Computed values

Formula; Space group; Case; Theory; Remark; Result
alpha-tellurium dioxide; P41212; hydrogen interstitial defect (H(i)), with the pure elements as reservoirs; DFT-HSE06; not checked against measurements; "energy of defect formation with the Fermi level at the gap centre -0.21 eV; stable charge state q at midgap E_F 1 e; defect formation energy at the valence band maximum (q = +1) -2.32 eV; defect formation energy at the valence band maximum (q = -1) 3.58 eV"
atomic Cl adsorbed on Si-terminated NiSi2(111); -; -; rev-vdW-DF2; this method missed its lab check on binding energies; "harmonic free energy of adsorption at 10 Pa and 200 °C -2.60 eV; harmonic free energy of adsorption at 10 Pa and 300 °C -2.40 eV; harmonic free energy of adsorption at 10 Pa and 400 °C -2.20 eV"
isolated Ga⁰–Ga⁰ atom pair; -; lowest electronic state found, relative to the separate atoms; scalar-relativistic ωB97M-V; not checked against measurements; "pair interaction energy at an interatomic distance of 0.6 Å 836.9 eV; pair interaction energy at an interatomic distance of 0.7 Å 484.7 eV; pair interaction energy at an interatomic distance of 0.8 Å 292.2 eV; pair interaction energy at an interatomic distance of 0.9 Å 172.8 eV; pair interaction energy at an interatomic distance of 1 Å 103.2 eV; pair interaction energy at an interatomic distance of 1.1 Å 63.47 eV"
monoclinic HfO2; P21/c; N on O's site next to N on O's site, charge +2, spin 1, on the O site with 3 Hf at a mean 2.08 Å and the O site with 3 Hf at a mean 2.08 Å, about C1 symmetry, nucleus: O with 4 Hf at 2.12 to 2.33 Å, 2.85 Å from the atom with the most spin; r2SCAN on HSE06 geometries; in a test radical the isotropic part was over 25% off the all-electron value; "¹⁷O hyperfine coupling (A_xx + A_yy + A_zz)/3 -2.38 MHz; ¹⁷O anisotropic hfi parameter (A∥ − a)/2 -1.22 MHz"
H-covered GaN(0001)-(2×2) surface with N adatoms; -; neutral Sn atom on Ga's site, 1.05 nm² cell; r2SCAN+rVV10; "the dopant has lost some of that site's bonds; the polar slab has an unscreened field"; bond length averaged over all bonds from a third-atomic-layer Sn atom to the host lattice 2.70 angstrom
reaction BH(OH2)(g) + e⁻ → BH⁻(g) + H2O⁺(g) + e⁻; -; -; r2SCAN-D4//ωB97X-D3(BJ); "not checked against measurements; a structure keeps a stray imaginary mode; the neutral has a lower form"; thermochemical threshold E_th(0 K) 12.37 eV
MoNI3(ad) → MoI3(ad) + N(ad) on β-Mo2N(001) (Mo/N-terminated); -; -; RPBE//rev-vdW-DF2; "the program warned about an electronic state; the barrier may be far too high, as the path may not begin at the reactant's lowest pose; only an estimate, as no saddle converged"; activation energy from the adsorbed reactant 1.12 eV
stack of monoclinic HfO2(010) between Mo(110) electrodes with 5.6 more O per nm²; -; interface 2; LAK; "one small model of the interface; the same calculation in HSE06 failed its lab check"; electron barrier height Φ_B,n at the electrode/oxide interface 1.36 eV
AlN (aluminum nitride); -; vanadium on the aluminum site; DD-RSH-CAM; this method missed its lab check on levels; luminescence band width at 300 K for capture of an electron by the defect with charge +1 0.73 eV
atomic F adsorbed on α-cristobalite SiO2(101) with 2.4 OSiMe3 and 2.4 OH per nm²; -; coverage 0.61 per nm²; r2SCAN+rVV10; "distant slab atoms move, so it may depend on the cell's size; one of several forms of this termination; at best metastable, as a reacted form is lower in r2SCAN+rVV10"; "shortest F_ads–Si_surf bond distance 1.69 angstrom; shortest donor-H-to-acceptor distance in O-H···F hydrogen bonds from the surface 1.99 angstrom"
elementary step cyclo[C(CCH)CHCHCHCHCH]* + O* -> cyclo[C(CCH)CCHCHCHCH]* + OH* on the Mo(110) surface; -; -; optB88-vdW//rev-vdW-DF2; not checked against measurements; ΔE_rxn (species adsorbed separately) 1.30 eV
LiNbO3 (lithium niobate); R3c; LiNbO3-type structure, in compression along [2-1-10], other stresses relaxed; DFT-r2SCAN; -; "transverse strain ε_[01-10] under an applied compressive strain of 12% 4.8 %; transverse strain ε_[01-10] under an applied compressive strain of 14% 6.4 %; transverse strain ε_[01-10] under an applied compressive strain of 16% 8.6 %"
amorphous InGaZnO_x (In/Ga/Zn molar ratio 1/1/2); -; "Ga atom (neighbours O at 1.80, 1.85 and 1.87 Å; nearest metal Zn at 2.79 Å; 1.86 Å from the defect) with the most spin in its sphere at an O vacancy (charge +1; the missing O was bonded to 2 In, 1 Ga and 1 Zn; nearest metals Ga at 1.9 Å, In at 2.1 Å, Zn at 2.5 Å, In at 2.7 Å and Ga at 3.0 Å)"; DFT-r2SCAN; "a learned potential made the glass; this form is never the stable one in HSE06"; "s-orbital spin population in the atom's PAW sphere 0.054 electrons; l = 1 projected spin population in the atom's PAW augmentation sphere 0.069 electrons; on-site d spin population (PAW sphere) 0.009 electrons"
gadolinium-doped wurtzite GaN (8.33% of cation sites); -; (0001) film at +2% biaxial strain, one quasi-random Ga44Gd4N48 cell; r2SCAN+rVV10; "the same calculation in HSE06 missed its lab check; 4f levels left out"; theoretical band gap E_g (counting any defect levels) 2.03 eV
polar orthorhombic (Pca21) ZrO2 with Be on 6.25% of the cation sites and compensating vacancies on 3.12% of the O sites; -; stress-free, one quasi-random Zr30Be2O62 cell, lowest unconstrained path found for polarization reversal in 32 formula units; r2SCAN+rVV10; not checked against measurements; ΔE_sw (switching barrier) 52.4 meV per formula unit
the reaction RhCl(PF3)2* → Rh(PF3)2* + Cl* on Rh(111) precovered with 12.7 H per nm²; -; 1.57 nm² cell; harmonic transition-state theory on rev-vdW-DF2; "this method missed its lab check on clean surfaces' barriers; may be too fast, as any rise to the separated fragments isn't counted"; "log₁₀ of the forward rate constant k_f (s⁻¹) at 200 °C 9.5; log₁₀ of the forward rate constant k_f (s⁻¹) at 300 °C 10.0; log₁₀ of the forward rate constant k_f (s⁻¹) at 400 °C 10.4; log10 of the reactive sticking coefficient at 300 °C, neglecting site blocking by the layer 0.0"
clean (010)-oriented NiSi surface (Pnma convention, b shorter than a and c); -; "surface Ni atom (bonded to 4 Si, and to 2 C of the adsorbate; 0.2 Å above the adsorbate-free surface's top heavy atom) beside intact adsorbed hexafluoroacetylacetone (enol), coverage 0.89 per nm²"; RPBE ΔSCF on r2SCAN+rVV10 geometries; "its lab check passed, but had no case like this; the thin slab distorts; the surface is metastable, as it has a lower form"; ΔE_B(Ni 2p3/2) relative to the substrate line -0.22 eV
amorphous InGaZnO_x (In/Ga/Zn molar ratio 2/1/1); -; "O atom (bonded to 2 In, 1 Ga and 1 Zn; 3.19 Å from the defect) at an O vacancy (charge +2; the missing O was bonded to 2 In and 2 Zn; nearest metals Zn at 2.2 Å, Zn at 2.4 Å, In at 2.5 Å, In at 2.7 Å and Ga at 2.9 Å)"; DFT-r2SCAN; "such values missed their lab check; a learned potential made the glass; includes a lasting rearrangement of the glass"; "¹⁷O C_Q 3.90 MHz; quadrupolar asymmetry parameter η_Q 0.49"
TiSi2; Fddd; Pt migration by the interstitial mechanism, axes a < b < c; PBEsol on r2SCAN geometries; not checked against measurements; "3D migration barrier 1.17 eV; dissolution energy of Pt at the rate-limiting saddle point (reference: bulk platinum) 2.93 eV"
beta-silicon nitride; P63/m; hafnium-magnesium pair (Hf(Si)–Mg(Si)), charge -2, C1 but nearly Cs symmetry, local vibrational mode: the 3rd highest of 4, mostly of atoms other than the defect's Mg; RPBE at r2SCAN's lattice; may lie within the host's longitudinal optical band; ω_harm 1174 cm^-1
InGaZnO4 with an amorphous structure; -; In atom (bonded to 6 O at 2.02 to 2.38 Å), defect-free, quenched sample 6; HSE06 on r2SCAN geometries; "such values missed their lab check, which had only other elements; a learned potential made the glass"; ¹¹⁵In NMR quadrupolar coupling parameter C_Q -328 MHz
gas-phase dissociative ionization e⁻ + Zr(NMe2)4 → Zr(NMe2)3⁺ + NMe2 + 2 e⁻; -; -; PBE0-D3(BJ)//ωB97X-D3(BJ); not checked against measurements; thermochemical threshold E_th(0 K) 8.78 eV
short-circuited TaN(111)/Hf0.5Zr0.5O2(001)/TaN(111) capacitor with a polar Pca2_1 film and N-terminated electrodes; -; 8 cation planes thick, ordered alloy, rock-salt TaN strained to fit the film, abrupt single-domain model, polarization counted from cubic fluorite, polarity named as it started, at the interface that the polarization points away from; r2SCAN+rVV10; "not checked against measurements; the film didn't stay uniform, so its phase and any polarization are only the starting ones; an electrode reconstructed; the film reconstructed here"; "number of contacts per unit area between film Zr and electrode Ta atoms 5.0 per nm²; shortest contact distance between film Zr and electrode Ta atoms 3.24 angstrom; interatomic distance averaged over Zr(film)···Ta(electrode) contacts 3.77 angstrom"
copper at the coincidence boundary joining the (110) planes of molybdenum and body-centred cubic tantalum; -; substituting for Mo 1.3 Å from the interface plane, one solute atom per 0.63 nm², matched at 9:8 surface cells, rotated by 19.5°, Ta strained by 1.1% and 1.1%; DFT-r2SCAN; "not checked against measurements; an idealized interface, with no sites tried inside the Ta; an atom of the conductor has entered the other material"; segregation energy relative to a substitutional site in bulk Mo (negative = favorable segregation) 0.21 eV